DFT results

1. HfS2 [Fd-3m]: DFT-r2SCAN bulk modulus B0 49 GPa [observed: HfS2 (P-3m1): bulk modulus 31.9 GPa]
2. Al2ScN3 [Imm2]: DFT-PBEsol bulk modulus B0 179 GPa
3. PbSn5As6 [Cm]: PET-MAD-S 1.6+D3(BJ) (machine-learned potential) bulk modulus B0 29 GPa
4. ZnSc3O [P63/m]: MACE-MPA-0 (machine-learned potential) bulk modulus B0 91 GPa
5. tantalum tetraboride [P63/mmc]: DFT-HSE06 bulk modulus B0 274 GPa
6. Mg2Cd3Se3S2 [Cm]: DFT-r2SCAN bulk modulus B0 54 GPa
7. SnAg3Ca2 [R-3m]: DFT-PBEsol bulk modulus B0 64 GPa
8. CsAlSi [P63/mmc]: DFT (LDA) bulk modulus B0 35 GPa
9. GaMn2Re [Fm-3m]: MACE-MPA-0 (machine-learned potential) bulk modulus B0 214 GPa
10. AlGaS3 [Cc]: DFT-r2SCAN bulk modulus B0 37 GPa
11. YRhBC [P4/nmm]: DFT-HSE06 bulk modulus B0 179 GPa
12. PtCaSiGe2 [I4mm]: DFT-PBEsol bulk modulus B0 99 GPa